DFT results

| Crystal | Symmetry | Case | Functional | Remark | E − E<sub>rocksalt</sub> [meV atom⁻¹] |
|---|---|---|---|---|---|
| GeS | R3m | - | vdW-DF-C09 | - | -2.02 |
| wurtzite LiCl | - | - | DFT-PBEsol | doubtful: it includes the strain energy of another functional's geometry | 14.27 |
| GeSe | P6<sub>3</sub>/mmc, #194 | - | DFT-PBE | doubtful: it includes the strain energy of another functional's geometry | 68.86 |
| AgCl | F-43m | - | DFT-PBEsol | - | 16.94 |
| PbS | I4/mmm | - | DFT (LDA) | doubtful: it includes the strain energy of another functional's geometry | 1.79 |
| wurtzite InSb | P6<sub>3</sub>mc, #186 | relaxed from Cmc2_1 | SevenNet-0 (machine-learned potential) | - | -104.0 |
| CsBr | F-43m | - | r2SCAN+D3(BJ) | - | 154.4 |
| GeTe | Ibam, #72 | - | rev-vdW-DF2 | - | 161.8 |
| NaCl | P6<sub>3</sub>/mmc, #194 | initial structure: P-62m | DFT-PBEsol | doubtful: it includes the strain energy of another functional's geometry | 57.70 |
| HfN | P6<sub>3</sub>/mmc, #194 | - | DFT (LDA) | doubtful: it includes the strain energy of another functional's geometry | 32.46 |
| h-MgO | P6<sub>3</sub>/mmc, #194 | - | DFT-r2SCAN | - | 61.92 |